First-principles data

At the transition-state theory on rev-vdW-DF2//r²SCAN+rVV10 (no better than guessing on published processes) level, the initial uptake of (cyclopentadienyl)tris(dimethylamido)hafnium after the inhibitor acetylacetone (enol) (100 Pa; a full layer wherever it stays) on clean W(110) vs. amorphous SiO2 with 4.1 OH/nm² (precursor pressure of 10 Pa) (remark: this method missed its lab check on sticking probabilities; first steps on ideal surfaces, not a film's selectivity; one patch of a glass that a learned potential made; the slab has a lower form; this approach missed its lab check on selectivity; uptake on W(110) may be too low) shows a decadic logarithm of the uptake rate ratio r(W(110))/r(SiO2) at 150 °C of -30.3, a decadic logarithm of the uptake rate ratio r(W(110))/r(SiO2) at 250 °C of -26.6 and a decadic logarithm of the uptake rate ratio r(W(110))/r(SiO2) at 350 °C of -24.0.